{"formula": "AgIn5O8", "sg": "F-43m", "xc": "r2SCAN", "field gradient Vzz (Ag) [×10²¹ V/m²]": 0.00}
{"formula": "In2CeCsBr6", "sg": "R3, rhombohedral", "xc": "r2SCAN+U", "field gradient Vzz (Cs) [×10²¹ V/m²]": 3.72, "field gradient's asymmetry (Cs)": 0.00, "quadrupole coupling size (Cs) [MHz]": 0.308, "highest NQR line (Cs) [MHz]": 0.066}
{"formula": "AuHfLi", "sg": "P4/nmm, tetragonal", "xc": "r2SCAN", "field gradient Vzz (Li) [×10²¹ V/m²]": -0.01, "field gradient Vzz (Hf) [×10²¹ V/m²]": 10.7, "field gradient's asymmetry (Hf)": 0.00, "quadrupole coupling size (Hf) [MHz]": 869, "highest NQR line (Hf) [MHz]": 186}
{"formula": "Al4Ga3Ba", "sg": "P4/mmm, tetragonal", "xc": "r2SCAN", "field gradient Vzz (Ba) [×10²¹ V/m²]": 3.12, "field gradient's asymmetry (Ba)": 0.00, "quadrupole coupling size (Ba) [MHz]": 17.8, "highest NQR line (Ba) [MHz]": 8.89, "field gradient Vzz (Al) [×10²¹ V/m²]": -1.74, "field gradient's asymmetry (Al)": 0.29}
{"formula": "CuTlK2Cl4", "sg": "Cmcm, orthorhombic", "xc": "r2SCAN+rVV10", "field gradient Vzz (Cu) [×10²¹ V/m²]": -0.88, "field gradient's asymmetry (Cu)": 0.22, "quadrupole coupling size (Cu) [MHz]": 4.70, "highest NQR line (Cu) [MHz]": 2.37}
{"formula": "TmTlTe2", "sg": "R-3m, rhombohedral", "xc": "r2SCAN+rVV10", "field gradient Vzz (Tl) [×10²¹ V/m²]": -3.68, "field gradient's asymmetry (Tl)": 0.00, "field gradient Vzz (Te) [×10²¹ V/m²]": 3.57, "field gradient's asymmetry (Te)": 0.00}
{"formula": "VScP", "sg": "P4/nmm, tetragonal", "xc": "r2SCAN", "field gradient Vzz (Sc) [×10²¹ V/m²]": -1.63, "field gradient's asymmetry (Sc)": 0.00, "quadrupole coupling size (Sc) [MHz]": 8.66, "highest NQR line (Sc) [MHz]": 1.86, "field gradient Vzz (V) [×10²¹ V/m²]": 1.55, "field gradient's asymmetry (V)": 0.00}
{"formula": "GaK2AsI6", "sg": "R3, rhombohedral", "xc": "r2SCAN+rVV10", "field gradient Vzz (Ga) [×10²¹ V/m²]": 0.44, "field gradient's asymmetry (Ga)": 0.00, "quadrupole coupling size (Ga) [MHz]": 1.84, "highest NQR line (Ga) [MHz]": 0.919, "field gradient Vzz (As) [×10²¹ V/m²]": -0.22, "field gradient's asymmetry (As)": 0.00}
{"formula": "Sn2Ba6NF", "sg": "Fm-3m, cubic", "xc": "r2SCAN+rVV10", "field gradient Vzz (F) [×10²¹ V/m²]": 0.00}
{"formula": "Al3Pt12V", "sg": "P4/mmm, tetragonal", "xc": "r2SCAN", "field gradient Vzz (V) [×10²¹ V/m²]": -2.51, "field gradient's asymmetry (V)": 0.00, "quadrupole coupling size (V) [MHz]": 3.16, "highest NQR line (V) [MHz]": 0.677}
{"formula": "ZnIrAc", "sg": "P63/mmc, hexagonal", "xc": "r2SCAN", "field gradient Vzz (Ac) [×10²¹ V/m²]": -18.0, "field gradient's asymmetry (Ac)": 0.00, "field gradient Vzz (Zn) [×10²¹ V/m²]": 10.3, "field gradient's asymmetry (Zn)": 0.00, "quadrupole coupling size (Zn) [MHz]": 30.3, "highest NQR line (Zn) [MHz]": 9.10}
{"formula": "Ba6PN2I3", "sg": "C2/m, monoclinic", "xc": "r2SCAN+rVV10", "field gradient Vzz (P) [×10²¹ V/m²]": 1.60, "field gradient's asymmetry (P)": 0.05, "field gradient Vzz (N) [×10²¹ V/m²]": 0.50, "field gradient's asymmetry (N)": 0.20, "quadrupole coupling size (N) [MHz]": 0.248, "highest NQR line (N) [MHz]": 0.198}
{"formula": "LuTlSe2", "sg": "R-3m, rhombohedral", "xc": "r2SCAN+rVV10", "field gradient Vzz (Tl) [×10²¹ V/m²]": -7.01, "field gradient's asymmetry (Tl)": 0.00, "field gradient Vzz (Lu) [×10²¹ V/m²]": 1.13, "field gradient's asymmetry (Lu)": 0.00, "quadrupole coupling size (Lu) [MHz]": 95.2, "highest NQR line (Lu) [MHz]": 20.4}
{"formula": "Bi2Ca4Te", "sg": "I-42d, tetragonal", "xc": "r2SCAN+rVV10", "field gradient Vzz (Ca) [×10²¹ V/m²]": -1.25, "field gradient's asymmetry (Ca)": 0.23, "quadrupole coupling size (Ca) [MHz]": 1.24, "highest NQR line (Ca) [MHz]": 0.264, "field gradient Vzz (Bi) [×10²¹ V/m²]": 12.2, "field gradient's asymmetry (Bi)": 0.62}
{"formula": "Bi2FeGd6", "sg": "P-62m, hexagonal", "xc": "r2SCAN+rVV10", "field gradient Vzz (Fe) [×10²¹ V/m²]": -2.92, "field gradient's asymmetry (Fe)": 0.00, "field gradient Vzz (Bi) [×10²¹ V/m²]": -6.14, "field gradient's asymmetry (Bi)": 0.00, "quadrupole coupling size (Bi) [MHz]": 62.7, "highest NQR line (Bi) [MHz]": 10.4}
{"formula": "InSrF5", "sg": "C2/c, monoclinic", "xc": "r2SCAN", "field gradient Vzz (Sr) [×10²¹ V/m²]": 3.52, "field gradient's asymmetry (Sr)": 0.40, "quadrupole coupling size (Sr) [MHz]": 26.0, "highest NQR line (Sr) [MHz]": 4.27, "field gradient Vzz (In) [×10²¹ V/m²]": -5.04, "field gradient's asymmetry (In)": 0.74}
{"formula": "CdSb2Se4", "sg": "C2/m, monoclinic", "xc": "r2SCAN+rVV10", "field gradient Vzz (Cd) [×10²¹ V/m²]": 1.20, "field gradient's asymmetry (Cd)": 0.23, "field gradient Vzz (Sb) [×10²¹ V/m²]": -10.7, "field gradient's asymmetry (Sb)": 0.09, "quadrupole coupling size (Sb) [MHz]": 141, "highest NQR line (Sb) [MHz]": 42.1}
{"formula": "La2NiPd3Ge4", "sg": "P-4m2", "xc": "r2SCAN", "field gradient Vzz (La) [×10²¹ V/m²]": 3.48, "field gradient's asymmetry (La)": 0.03, "quadrupole coupling size (La) [MHz]": 17.3, "highest NQR line (La) [MHz]": 3.71, "field gradient Vzz (Ni) [×10²¹ V/m²]": -0.08, "field gradient's asymmetry (Ni)": 0.00}
{"formula": "BaFe2(PO4)2", "sg": "P3121", "xc": "r2SCAN+U", "field gradient Vzz (P) [×10²¹ V/m²]": 0.70, "field gradient's asymmetry (P)": 0.31}
{"formula": "In2Sc5", "sg": "R-3m, rhombohedral", "xc": "r2SCAN", "field gradient Vzz (In) [×10²¹ V/m²]": 1.11, "field gradient's asymmetry (In)": 0.00, "quadrupole coupling size (In) [MHz]": 20.7, "highest NQR line (In) [MHz]": 3.45}
{"formula": "Bi2CaBa2", "sg": "Cmc21, orthorhombic", "xc": "r2SCAN+rVV10", "field gradient Vzz (Ca) [×10²¹ V/m²]": 1.08, "field gradient's asymmetry (Ca)": 0.59, "quadrupole coupling size (Ca) [MHz]": 1.07, "highest NQR line (Ca) [MHz]": 0.220}
{"formula": "TlCsBr4", "sg": "P212121, orthorhombic", "xc": "r2SCAN+rVV10", "field gradient Vzz (Cs) [×10²¹ V/m²]": 1.69, "field gradient's asymmetry (Cs)": 0.79, "quadrupole coupling size (Cs) [MHz]": 0.140, "highest NQR line (Cs) [MHz]": 0.028, "field gradient Vzz (Tl) [×10²¹ V/m²]": -7.72, "field gradient's asymmetry (Tl)": 0.13}
{"formula": "C6H4BrN3O4", "sg": "P21/c", "xc": "r2SCAN+rVV10", "field gradient Vzz (Br) [×10²¹ V/m²]": 78.8, "field gradient's asymmetry (Br)": 0.07, "quadrupole coupling size (Br) [MHz]": 588, "highest NQR line (Br) [MHz]": 294}
{"formula": "Sc4Pt2AgAu", "sg": "R-3m", "xc": "r2SCAN", "field gradient Vzz (Ag) [×10²¹ V/m²]": -1.03, "field gradient's asymmetry (Ag)": 0.00}